Calculated properties

| Formula | Case | Method | Remark | Infrared intensity (per cell, field normal to the surface) [km/mol] |
|---|---|---|---|---|
| α-cristobalite SiO2(101) with 4.9 single silanols per nm² | band of the antisymmetric C-H stretch of CH3 bonded to N (the lower in wavenumber of 2 such; 6 modes per cell) at the reacting site after the step O-H* + HfCp(NMe2)3 → O-Hf(NMe2)3* + CpH, 1.6 nm² cell | PBEsol | not checked against measurements; the product may have lower forms | 51 |